Relaxed structures from a DFT study of the aqueous cleavage of the Si-N bond of Si(CH3)2(NH2)-NHSiH3 (a cluster model of SiCN) by water (helped by NH3); 3 further explicit waters

They can include metastable forms and fragments. Learned potentials proposed many of the starting structures.

The reactants' complex (2 C, 23 H, 3 N, 4 O and 2 Si atoms, singlet), relaxed in B3LYP-D4 in a continuum of water:
34
pbc="F F F"
C -2.452 0.504 0.863
Si -1.016 1.379 0.062
C -1.603 2.633 -1.186
N -0.07 2.056 1.37
N 0.062 0.285 -0.764
Si -0.013 -0.249 -2.412
O 1.323 -2.142 1.147
N -1.098 -2.986 0.104
O 3.478 -1.466 -0.348
O 2.862 1.253 -0.648
O 0.841 -0.068 2.936
H -2.099 -0.266 1.568
H -3.079 0.013 0.101
H -3.087 1.213 1.42
H -2.196 2.162 -1.987
H -0.756 3.163 -1.652
H -2.245 3.381 -0.691
H 0.759 2.587 1.094
H -0.595 2.625 2.038
H 0.447 -0.437 -0.147
H -1.288 -0.938 -2.758
H 0.126 0.91 -3.326
H 1.1 -1.201 -2.642
H 0.441 -2.453 0.783
H 3.392 -1.878 -1.221
H -1.038 -3.249 -0.883
H -1.487 -3.794 0.595
H -1.797 -2.242 0.166
H 3.185 0.329 -0.547
H 2.662 -1.743 0.148
H 0.548 0.718 2.388
H 1.892 1.126 -0.705
H 1.123 -1.429 1.798
H 1.679 0.205 3.338

The products' complex (2 C, 23 H, 3 N, 4 O and 2 Si atoms, singlet), relaxed in B3LYP-D4 in a continuum of water:
34
pbc="F F F"
C -2.498 1.53 -0.374
Si -0.757 1.781 0.224
C -0.633 3.189 1.439
N 0.259 2.028 -1.183
N -0.871 -2.043 -0.753
Si -0.001 -3.456 -0.248
O -1.691 -1.091 2.735
N 2.318 -0.236 1.018
O 3.1 -1.083 -1.942
O -0.252 0.382 0.955
O 0.534 -0.4 -2.598
H -2.872 2.434 -0.883
H -3.172 1.315 0.471
H -2.556 0.688 -1.082
H -0.97 4.135 0.983
H 0.409 3.325 1.773
H -1.254 2.998 2.33
H 1.229 2.283 -0.989
H -0.104 2.705 -1.858
H -1.832 -2.185 -1.069
H 0.01 -4.425 -1.372
H 1.385 -3.046 0.078
H -0.566 -4.151 0.944
H -1.171 -0.524 2.114
H -1.734 -0.579 3.556
H 2.648 -0.508 0.084
H 2.915 0.529 1.338
H 2.498 -1.028 1.639
H 2.17 -0.858 -2.208
H 3.1 -2.047 -1.846
H -0.844 -1.249 -0.103
H 0.756 0.154 0.99
H 0.022 -1.038 -2.038
H 0.425 0.47 -2.123

An intermediate (2 C, 23 H, 3 N, 4 O and 2 Si atoms, singlet), relaxed in B3LYP-D4 in a continuum of water:
34
pbc="F F F"
C 0.685 0.383 1.326
Si -1.003 0.574 0.522
C -1.892 2.23 0.645
N -1.755 0.311 2.665
N -1.962 -0.851 0.194
Si -2.105 -1.726 -1.282
O 3.697 1.031 -1.599
N 1.826 -2.759 -0.073
O 1.747 -0.791 -2.02
O -0.384 0.731 -1.133
O 1.501 2.807 -1.307
H 1.498 0.376 0.586
H 0.74 -0.554 1.902
H 0.872 1.212 2.029
H -1.903 2.764 -0.318
H -1.392 2.88 1.383
H -2.935 2.103 0.976
H -2.773 0.358 2.746
H -1.462 -0.576 3.085
H -2.514 -1.237 0.957
H -0.862 -2.424 -1.705
H -3.152 -2.764 -1.079
H -2.526 -0.874 -2.428
H 3.03 0.302 -1.734
H 4.104 0.843 -0.74
H 1.857 -3.723 -0.412
H 2.603 -2.653 0.584
H 0.966 -2.666 0.472
H 0.957 -0.263 -1.753
H 1.798 -1.52 -1.333
H -1.381 1.053 3.261
H -1.03 1.022 -1.793
H 2.334 2.295 -1.388
H 0.814 2.106 -1.235
